Formula & Space group & System & Method & Result & lab value \\
\hline
pyrite-type gold diantimonide & - & - & optB86b-vdW & density 9.54 g/cm³; energy above competing phases -31 meV/atom; states at Fermi level 0.45 per eV per atom & density 9.91 g/cm³ (aurostibite, calculated from lattice constant, X-ray) \\
Fe2NiB & Pnma & - & r²SCAN & calculated band gap 0.00 eV & - \\
Li$_2$CN$_2$ (lithium cyanamide) & I4/mmm & - & r2SCAN with the gap of HSE06, with independent particles & highest principal long-wave refractive index 2.02; energy of the single oscillator that stands for its dispersion 8.6 eV & - \\
Ca2PtO4 & Cmmm & (110) surface & r²SCAN & surface energy 1.11 J/m2 & - \\